DFT results

According to GGA-PBE, LaLuAl2O6 (space group R32) (remark: doubtful) has an average Lu-site bond length (3 nearest neighbors) of 2.204 Å.